PbBr2 (plumbous bromide) [P6_3mc, No. 186], atomically thin sheet, number of layers: 1 | DFT (LDA) | E_vac − E_CBM 4.6 eV
Ge2O8SiSn [P1, No. 1] | LAK (remark: doubtful: it includes the strain energy of another functional's geometry) | formation energy referenced to the C2 phases of GeSiO4 and GeSnO4 -3.295 meV/atom
ZrO2 [P42/nmc], (100) surface, 5.4 Å film | optB88-vdW | E_vac − E_CBM 2.7 eV [expt.: ZrO2 (phase not stated): electron affinity 2.4 eV]
4H-copper, (0001) surface plane, 6.2 Å thick film | RPBE (remark: doubtful) | electronic density of states near the Fermi level (within about 0.2 eV) 0.347 states/eV per atom
Cd4Se3Te [P-43m, No. 215] | Stillinger-Weber (force field) | V/N 29 A^3/atom
N4NaScZn4 [P2/m, No. 10] | DFT-PBEsol | electron band mass 0.14 m_0
MoS6TaW [Cm, No. 8] | rev-vdW-DF2 | electronic density of states near the Fermi level (within about 0.4 eV) 0.283 states/eV per atom
C2GeSi3 [Imm2, No. 44], P substituting for C, with 25% phosphorus | PBE+D3(BJ) | electronic density of states near the Fermi level (within about 0.4 eV) 0.149 states/eV per atom
CaGeN2 [I-42d], Ga substituting for Ge, 1 in 8 | DFT-PBEsol | substitution energy E_sub 1.4 eV
Cd2HgO4Zn [P3m1, No. 156], (11-20) surface plane, 8.7 Å thick film | vdW-DF2 (remark: doubtful: it includes the strain energy of another functional's geometry) | surface energy per unit area 0.8 J/m2
In2Ga2AlAs5 [Cm], neutral In-on-Ga antisite (site 2 of 2), 30-atom cell | PBE0 | calculated largest spacing between adjacent energy levels near the Fermi level 1.274 eV | calculated energy gap between occupied and unoccupied states 1.274 eV
cubic perovskite calcium titanium trioxide | HSEsol | calculated E_g 3.4 eV [expt.: CaTiO3 (Pnma): band gap 3.62 eV]
hexagonal indium mononitride, (11-20) surface plane, 7.1 Å thick film | DFT-PBE | ionisation energy 5.3 eV
Ga3InSb4 [Amm2, No. 38], Sn substituting for Sb (next to 2 Ga and 2 In), with 6.25% tin | DFT-PBE | cell length a 4.439 Å | b lattice parameter 8.941 Å | c 12.68 Å | average distance from the dopant site to its 4 nearest neighbors 2.707 Å | per-atom volume change ΔV/V_0 -0.007 %
BiNa3Se4 [I-43m, No. 217], neutral missing Bi atom, 32-atom simulation cell | DFT-HSE06 (remark: doubtful) | total spin moment per cell 0.498 μ_B | maximum local spin moment 0.048 μ_B
YScIn2N4 [Pm] | DFT-HSE06 | calculated largest spacing between adjacent energy levels near the Fermi level 2.312 eV | calculated energy gap between occupied and unoccupied states 2.312 eV
Cd2SSe [P4/mmm], (110) surface, 11.1 Å film | r²SCAN+rVV10 | ionisation energy 5.4 eV
AuPt [P4/mmm, No. 123] | DFT-PBEsol | V/N 16 A^3/atom
BiSbSTe2 [R3m] | PBE+D4 (remark: doubtful: it includes the strain energy of another functional's geometry) | formation energy per atom -0.2 eV atom⁻¹
Ti2MnB6 [R-3m] | MACE-MPA-0 (machine-learned potential) | transverse wave speed c_T in a polycrystalline solid 6.731 km s⁻¹ | elastic Debye temperature θ_D 1093 K
TiO2 (titanium(IV) oxide) [Pnma, No. 62], (0 0 1) surface plane, 13.6 Å thick film | WC (remark: doubtful: it includes the strain energy of another functional's geometry) | surface energy per unit area 0.9 J/m2 [expt.: TiO2 (rutile, P42/mnm): mean surface energy 2.2 J/m² (calorimetry)]
jacutingaite (HgPt2Se3) | optB88-vdW | electronic density of states near the Fermi level (within about 0.4 eV) 0.197 states/eV per atom
antifluorite dilithium telluride, (1 1 1) surface plane, 7.4 Å thick film | DFT-PBEsol | calculated direct gap E_g,dir 3.126 eV
HfZrO4 [P-4m2], Cu substituting for Zr, 1 in 4 | RPBE (remark: doubtful: it includes the strain energy of another functional's geometry) | substitution energy E_sub 11.6 eV